Pd-Cu compound Pd4Cu5 (Immm, no. 71), (010) surface, 8.0 Å thick film | r2SCAN | DOS within ~0.2 eV of EF: 0.563 states/eV per atom
SrNi2Si2 (I4/mmm), (101) surface, 11.2 Å film | PBEsol | DOS within ~0.2 eV of EF: 0.642 states/eV per atom
ZrAg5 (P4/mmm), (110) surface, 8.3 Å film | PBEsol | DOS within ~0.2 eV of EF: 0.611 states/eV per atom
niobium palladium silicide (NbPdSi) (P-62m, no. 189), (10-10) surface, 3.7 Å thick film | HSE06 | DOS within ~0.2 eV of EF: 0.421 states/eV per atom
TiPdGe (P63mc), (11-20) surface, 4.2 Å film | TM | DOS within ~0.2 eV of EF: 0.800 states/eV per atom
scandium oxide (Sc2O) (I41/amd, no. 141), (110) surface, 10.8 Å thick film | HSE06 | DOS within ~0.2 eV of EF: 0.429 states/eV per atom
Pt-Ni-Al compound Pt2Ni3Al5 (P4/mmm, no. 123), (101) surface, 11.6 Å thick film | HISS | DOS within ~0.2 eV of EF: 0.288 states/eV per atom
V-Cu-Al compound VCuAl, (001) film, thickness of about 8 Å, with substitution of the outermost Cu by Au | HSE06 | DOS within ~0.2 eV of EF: 0.477 states/eV per atom
Cu3Au-type ZrPt3 (111) surface, 9.2 Å thick film | optB86b-vdW (remark: doubtful) | DOS within ~0.2 eV of EF: 0.511 states/eV per atom
tantalum niobium tungsten carbide (Ta2NbWC3) (R3m, no. 160), (11-20) surface, 4.6 Å thick film | optPBE-vdW | DOS within ~0.2 eV of EF: 0.471 states/eV per atom
NbW4Mo (P3m1), (11-20) surface, 4.5 Å film | r2SCAN+SOC | DOS within ~0.2 eV of EF: 1.043 states/eV per atom
Ti-Ru-Al compound TiRu6Al5 (Cmmm, no. 65), (010) surface, 19.0 Å thick film | r2SCAN+SOC | DOS within ~0.2 eV of EF: 0.761 states/eV per atom